Computed values

indium gallium oxide (amorphous, 1 In per 1 Ga), O atom (bonded to 1 In and 2 Ga; 3.65 Å from the defect) at interstitial H (charge +1; as a hydroxyl; nearest metals In at 2.5 Å, Ga at 2.5 Å, Ga at 2.7 Å, Ga at 3.1 Å and Ga at 3.1 Å) | LAK on r²SCAN geometries (remark: such values missed their lab check; a learned potential made the glass; includes a lasting rearrangement of the glass) | ¹⁷O QCC (C_Q) 5.25 MHz
C2H4/a-HfO2 (6.7 F nm⁻²), molecularly adsorbed at 0.84 per nm² | ωB97M-V//r²SCAN+rVV10 (remark: not checked against measurements; one small patch, and a learned potential made the glass; the surface is metastable, as it has a lower form) | energy of adsorption, negative when adsorption is favorable -0.62 eV
N on O's site with added H near the interface of amorphous Al2O3 on amorphous InGaZnO4, 2.7 Å into the amorphous InGaZnO4 from interface 2 | HISS (remark: one site in one model; the defect moves or rebonds away from this site; an unsure charge correction; includes a wider rearrangement of the stack; not checked against measurements) | detachment energy of hydrogen as a free atom, with the charge state staying at +4 3.05 eV
NiSi2 (Fm-3m), randomly placed Cu atoms on Si sites, 2.9 per 100 lattice sites, or 4% of the Si sites, atoms at rest, averaged over directions | r²SCAN + Kubo-Greenwood on PBEsol geometries | residual resistivity ρ0 16.1 uOhm cm | residual resistivity per unit defect concentration 5.6 μΩ cm per % of sites